With r2SCAN with HSE06's opening, we obtain for amorphous SiO2/largely crystalline HfO2 with a mixed oxide layer of 50% In and 50% Nd (remark: a learned potential made the glass; 4f levels left out) a computed electronic band gap of the slab model of 4.361 eV.